Computed values

HSE06 at r2SCAN's lattice gives the P(Al) defect in 2H-AlN (defect charge +2, point group C3v) a mean P–N distance (defect P to 4 N neighbours) of 1.689 Å.